Calculated properties

Formula; Space group; Theory; DOS at E_F [per eV per atom]
Ba₄CuAu; No. 14; r2SCAN; 0.89